- baddeleyite-type HfO2, Nb–Zr defect pair (Nb_Hf–Zr_Hf), charge -1, spin 1, about C1 symmetry, nucleus: O with 3 Hf at 2.12 to 2.20 Å and 1 Nb at 2.25 Å, 2.25 Å from the atom with the most spin: r2SCAN on HSE06 geometries nuclear quadrupole coupling constant of ¹⁷O -1.05 MHz, spin density integrated over the atom's Voronoi cell 0.047 electrons